DFT results

Ti3MnAl3Ge2 [P-62m] was studied in r2SCAN meta-GGA, where its nearest-neighbour bond length d(Mn–Al) equals 2.47 Å, its nearest-neighbour bond length d(Al–Ge) equals 2.52 Å and its nearest-neighbour bond length d(Ti–Mn) equals 2.59 Å.

Within r2SCAN meta-GGA, magnesium indium titanium sulfide (MgInTiS4) [Imma] is found to have a nearest-neighbour bond length d(Mg–S) of 2.44 Å, a nearest-neighbour bond length d(Ti–S) of 2.51 Å and a nearest-neighbour bond length d(In–S) of 2.60 Å.

C14H14AgN5O3 [P2/c] was studied in r2SCAN+rVV10, where its nearest-neighbour bond length d(C–H) equals 1.08 Å, its nearest-neighbour bond length d(O–N) equals 1.24 Å, its nearest-neighbour bond length d(C–N) equals 1.30 Å, its minimum C–C interatomic distance equals 1.38 Å and its nearest-neighbour bond length d(Ag–N) equals 2.16 Å.

AgAt6Cs2Y [Fm-3m] was studied in r2SCAN+rVV10, where its nearest-neighbour bond length d(Ag–At) equals 3.05 Å, its nearest-neighbour bond length d(Y–At) equals 3.09 Å and its nearest-neighbour bond length d(Cs–At) equals 4.34 Å.

Within r2SCAN+rVV10, MgCdBr4 [R-3m] is found to have a nearest-neighbour bond length d(Mg–Br) of 2.69 Å and a nearest-neighbour bond length d(Cd–Br) of 2.77 Å.

rhodium zirconium silicide (Rh2ZrSi) [Cmcm] was studied in r2SCAN meta-GGA, where its nearest-neighbour bond length d(Rh–Si) equals 2.43 Å and its nearest-neighbour bond length d(Zr–Si) equals 2.77 Å.

Within r2SCAN meta-GGA, intermetallic MoRh2Pt [Ama2] is found to have a nearest-neighbour bond length d(Mo–Rh) of 2.70 Å, a nearest-neighbour bond length d(Rh–Pt) of 2.70 Å and a minimum Rh–Rh interatomic distance of 2.70 Å.

Within r2SCAN meta-GGA, zirconium selenide (Zr2Se3) [P-31c] is found to have a nearest-neighbour bond length d(Zr–Se) of 2.71 Å.

calcium yttrium silicide (CaYSi4) [Immm] was studied in r2SCAN meta-GGA, where its minimum Si–Si interatomic distance equals 2.34 Å, its nearest-neighbour bond length d(Y–Si) equals 3.08 Å and its nearest-neighbour bond length d(Ca–Si) equals 3.09 Å.

Within r2SCAN meta-GGA, lanthanum titanium tantalum oxide (LaTiTaO6) [C2] is found to have a nearest-neighbour bond length d(Ti–O) of 1.88 Å, a nearest-neighbour bond length d(Ta–O) of 1.92 Å and a nearest-neighbour bond length d(La–O) of 2.42 Å.

Within r2SCAN+rVV10, C16H12BrNO3 [P21] is found to have a nearest-neighbour bond length d(H–N) of 1.02 Å, a nearest-neighbour bond length d(C–H) of 1.08 Å, a nearest-neighbour bond length d(C–O) of 1.22 Å, a minimum C–C interatomic distance of 1.38 Å and a nearest-neighbour bond length d(C–Br) of 1.90 Å.

NbPt5Al [P4/mmm] was studied in r2SCAN meta-GGA, where its nearest-neighbour bond length d(Pt–Al) equals 2.52 Å, its nearest-neighbour bond length d(Nb–Pt) equals 2.78 Å and its minimum Pt–Pt interatomic distance equals 2.78 Å.

Within r2SCAN+U, potassium cadmium plutonium oxide (K2CdPu3O12) [P-1] is found to have a nearest-neighbour bond length d(Pu–O) of 1.77 Å, a nearest-neighbour bond length d(Cd–O) of 2.26 Å and a nearest-neighbour bond length d(K–O) of 2.78 Å.

barium gold indium germanide (BaAu2InGe) [P4/nmm] was studied in r2SCAN meta-GGA, where its nearest-neighbour bond length d(Au–Ge) equals 2.60 Å, its nearest-neighbour bond length d(Au–In) equals 2.84 Å and its nearest-neighbour bond length d(Ba–Au) equals 3.49 Å.

intermetallic TaMn4Ir [F-43m] was studied in r2SCAN meta-GGA, where its minimum Mn–Mn interatomic distance equals 2.40 Å, its nearest-neighbour bond length d(Mn–Ir) equals 2.85 Å and its nearest-neighbour bond length d(Ta–Mn) equals 2.86 Å.

CsCuSnF6 [P312] was studied in r2SCAN meta-GGA, where its nearest-neighbour bond length d(Sn–F) equals 1.98 Å, its nearest-neighbour bond length d(Cu–F) equals 2.24 Å and its nearest-neighbour bond length d(Cs–F) equals 3.00 Å.